Computed values

When monoclinic MnZrSe3 [P21/m] is calculated with r2SCAN+rVV10, the mass per unit volume is 5.43 g/cm³, the signed distance to the hull of all other phases (positive above) is 40 meV atom⁻¹ and the cohesive energy E_c is 4.78 eV atom⁻¹. We ran r2SCAN+U on rhombohedral Mn3MoO6 [R-3] and found that its B_0 is 135 GPa.